- SiO$_2$ (amorphous, surface OH: 4.1 nm⁻²), band of the Si-O stretch of OH bonded to Si (mixed with the motion of the slab's own bonds; the higher in wavenumber of 2 such; one mode per cell) at the reacting site before the step O-H* + O-HfCl3* → (O)2HfCl2* + HCl (earlier: HfCl4 binds at O-H and loses Cl as HCl), 1.5 nm² supercell: r2SCAN+rVV10 (remark: such values missed their lab check in r2SCAN+rVV10; one small patch, and a learned potential made the glass) harmonic frequency 1052 cm-1, harmonic wavenumber after deuteration (H → D) 1019 cm-1
- Si(100)-(2×1):H,OH (one of each per dimer, OH at the same end of every dimer in a row), band of the O-H stretch of OH bonded to Si (2 modes per cell) at the reacting site before the step O-H* + MoO2Cl2 → O-MoO2Cl* + HCl, 1.2 nm² supercell: r2SCAN+rVV10 intensity-weighted ⟨ν̃_harm⟩ 3785 cm-1, Morse-corrected vibrational frequency 3596 cm-1, harmonic wavenumber after deuteration (H → D) 2756 cm-1